Q: What does r2SCAN with HSE06's opening give for a-SiO₂/largely crystalline HfO₂ with a mixed DyO_x–NaO_x layer (75% Dy, 25% Na) (remark: a learned potential made the glass; 4f levels left out)?
A: The calculated slab bandgap is 4.831 eV.

Q: What does HSE06 + spin-orbit coupling give for the junction between GaN and In₀.₀₆₂₅Al₀.₈₁₂₅Ga₀.₁₂₅N on GaN(0001)?
A: The conduction band offset (second layer relative to the first layer) is 0.777 eV, the calculated band gap Eg of the first layer is 3.223 eV and the calculated band gap Eg of the second layer is 4.462 eV.

Q: What does r2SCAN with HSE06 band edges give for a PtSn₄/3C-SiC (110) stack (remark: this method failed its lab check)?
A: The Schottky barrier Φn is 0.64 eV and the Schottky barrier Φp is 1.58 eV.

Q: What does r²SCAN give for Au2Pb on O-terminated diamond(001)?
A: The interfacial energy is -0.86 J m⁻².

Task: estimate the r2SCAN+rVV10 with HSE06 band edges result for the polar orthorhombic ZrO₂ (100)/BaHCl (001) heterointerface.
Answer: valence band offset (film relative to the substrate) -1.67 eV and conduction band offset (film relative to the substrate) -0.60 eV

Task: estimate the HSE06 result for the CuInS₂ (110)/InGaP₂ (112) [zincblende (110)] heterointerface, fit 2 (remark: not checked against measurements).
Answer: valence band offset (film relative to the substrate) -0.06 eV and conduction band offset (film relative to the substrate) -0.66 eV

Q: What does r2SCAN+rVV10 with HSE06 band edges give for Pmc21 AlGaN2(010) [wurtzite (10-10)] on P42/mnm SnO2(110)?
A: The valence band offset (film relative to the substrate) is 1.26 eV and the conduction band offset (film relative to the substrate) is 2.79 eV.

Q: What does r2SCAN+rVV10 with HSE06 band edges give for TlInS₂ (0001) contacted by K (111) (remark: this method failed a lab check: a barrier's change between two metals on one substrate)?
A: The Schottky barrier Φn is -0.35 eV and the Schottky barrier Φp is 1.13 eV.